According to r2SCAN, the (110) Ba2 Ir1 N2 surface (I4/mmm) has a work function of 2.26 eV.
According to r2SCAN+rVV10, In2Si2O7 (C2/m) has a shear modulus of 69 GPa and a Young's modulus of 183 GPa.